formula; case; theory; remark; result
a-SiO2 with an OH site density of 4.1 sites/nm²; "reaction O-[C6H15Si]* + HfCl4 → O-HfCl3* + [C6H15Si]Cl at a full inhibitor layer of (tert-butyl)(dimethylamino)dimethylsilane (bound by SiMe2(tBu)(NMe2) + H* → SiC6H15* + C2H7N; 2.1 per nm²), surface cell area 1.45 nm², p = 10 Pa"; transition-state theory on rev-vdW-DF2//r2SCAN+rVV10; "not checked against measurements; one patch of a glass that a learned potential made; the slab has a lower form; with estimated vibrations"; "log10 of the net rate per site in s⁻¹, ignoring competing reactions (150 °C) -22.9; log10 of the net rate per site in s⁻¹, ignoring competing reactions (250 °C) -18.7; log10 of the net rate per site in s⁻¹, ignoring competing reactions (350 °C) -15.8"
a-HfO2 with an OH site density of 6.7 sites/nm²; "reaction C11H19O2* + H2O → Hthd + OH* at a full inhibitor layer of 2,2,6,6-tetramethyl-3,5-heptanedione (enol) (bound by Hthd + OH* → C11H19O2* + H2O; 1.7 per nm²), slab cell with a surface area of 1.19 nm²"; optB88-vdW//r2SCAN+rVV10; "r2SCAN+rVV10 missed its lab check on layers' densities and losses; one patch of a glass that a learned potential made"; "reaction energy (from the separated reactants to the adsorbed products) 0.69 eV; reaction energy (from the separated reactants to the separated products) 1.38 eV; desorption energy of the gaseous product 0.69 eV"
clean TiN(100); reaction Ru(acac)2(CO)2 → Ru(acac)(CO)2* + acac* (Ru(acac)2(CO)2 = bis(acetylacetonato)dicarbonylruthenium), slab cell with a surface area of 1.78 nm²; RPBE//r2SCAN+rVV10; not checked against measurements; reaction energy (from the separated reactants to the adsorbed products) -0.77 eV